First-principles data

Compound	Space group	Theory	Result
BeGeSb2	I-42d	r²SCAN+rVV10	density 5.38 g/cm³; energy above competing phases 15 meV/atom; cohesive energy 3.37 eV/atom
BaDyCuTe3	Cmcm	r²SCAN+rVV10	density 6.72 g/cm³; energy above competing phases -37 meV/atom
CaRhBi2	Cmcm	r²SCAN+rVV10	density 9.44 g/cm³; energy above competing phases 55 meV/atom; cohesive energy 3.82 eV/atom; states at Fermi level 0.30 per eV per atom
Mg32GeC15	Im-3m	r²SCANh	density 2.60 g/cm³; energy above competing phases 188 meV/atom